Computed values

We ran r2SCAN+U on MgO12V5 (space group P1) and found that its C44 is 57.3 GPa, its C55 is 64.3 GPa, its C66 is 78.6 GPa, its C14 is -8.6 GPa, its C15 is 3.7 GPa and its C16 is 1.0 GPa.